Al1 C2 Ta1 (space group P4/mmm) by GGA-PBEsol → ΘD (elastic) 662.3 K
Ag6SbAsO8 (space group P23) by HISS → mean atomic volume 15.1 Å3/atom
Mg6 Se1 Te5 (space group R3) by BEEF-vdW → calculated band gap 2.30 eV
rhombohedral Sb (space group R-3m) by MS0 → calculated band gap 0.00 eV [experiment: Sb (amorphous): band gap 0.1 eV]